Task: estimate the transition-state theory on rev-vdW-DF2//r2SCAN+rVV10 result for the reaction [C4H9O3P]H* + Ru(EtCp)2 → [C4H9O3P]Ru(EtCp)* + EtCpH (Ru(EtCp)2 = bis(ethylcyclopentadienyl)ruthenium) at a full inhibitor layer of butylphosphonic acid (bound by BuPO3H2 + OH* → PC4H10O3* + H2O; 3.4 per nm²) on amorphous MoO3 slab with a surface OH density of 4.1 per nm², modeling the native oxide on molybdenum (1.46 nm² slab cell, gas phase at 10 Pa) (remark: not checked against measurements; a structure isn't fully relaxed; its electronic state is in doubt; may be too low, as electrons probably enter the slab's coarsely sampled conduction band; one patch of a glass that a learned potential made; with estimated vibrations).
Answer: log10 of the reverse rate constant in s⁻¹ at 250 °C 3.6, E_A (Arrhenius) for volatile product desorption at 250 °C 1.44 eV and 250 °C desorption rate constant of the gaseous product, as log10(k/s⁻¹) 4.4

Q: What does transition-state theory on r2SCAN+rVV10 give for MoO2Cl2 adsorbed on a full inhibitor layer of benzoic acid (bound by PhCOOH + OH* → C7H5O2* + H2O; 3.4 per nm²), less one molecule per cell, on amorphous SiO2 with 4.1 OH per 100 Å² of surface (1.45 nm² slab cell, gas phase at 10 Pa) (remark: not checked against measurements; one patch of a glass that a learned potential made; the slab has a lower form; with estimated vibrations)?
A: The common logarithm of the fraction of sites occupied by the intact molecule at equilibrium at 400 °C, disregarding reactions is -7.2.

Q: What does optB88-vdW//r2SCAN+rVV10 give for the reaction HfCp2Me2 → HfC11H13* + CH3* (HfCp2Me2 = bis(cyclopentadienyl)dimethylhafnium) at a full inhibitor layer of acetylacetone (enol) (bound by Hacac → C5H7O2* + ½ H2; 2.7 per nm²), less one molecule per cell, on bare (111) face of copper (in-plane cell area 1.48 nm²) (remark: not checked against measurements; the inhibitors move aside, over an unknown barrier)?
A: The adsorbed-product state energy with respect to the isolated reactants is -0.47 eV.

Task: estimate the rev-vdW-DF2//r2SCAN+rVV10 result for the reaction AlEt3 → AlEt2* + Et* (AlEt3 = triethylaluminium) at a full inhibitor layer of aniline (bound by aniline → C6H6N* + ½ H2; 2.7 per nm²) on bare (110) face of tungsten (in-plane cell area 1.48 nm²) (remark: not checked against measurements; an unconfirmed saddle).
Answer: E_TS relative to the separated reactants 1.14 eV, barrier height measured from the adsorbed state 2.28 eV and inhibitor-induced shift in transition-state energy (inhibited minus uninhibited surface, each at its best site) 3.40 eV